According to DFT-r2SCAN, hexagonal Y2AlC in P6_3/mmc has a bulk modulus K of 71 GPa.

According to r2SCAN+rVV10, the (11-20) surface of rhombohedral Ta3Ru8Al3Sn2 in R-3m has a vacuum work function of 4.68 eV.

At the r2SCAN+rVV10 level, triclinic BeAl2SiO6 in P-1 shows a ρ of 3.26 g/cm3, a formation energy ΔEcp relative to the most competing phases of 187 meV/atom and an energy of cohesion of 6.35 eV atom⁻¹.

At the DFT-r2SCAN level, trigonal Ti4Hg2C3 in P-3m1 shows a ρ of 8.65 g/cm3, a formation energy ΔEcp relative to the most competing phases of -6 meV/atom, an energy of cohesion of 5.49 eV atom⁻¹ and a density of states at the Fermi level of 0.24 per eV per atom.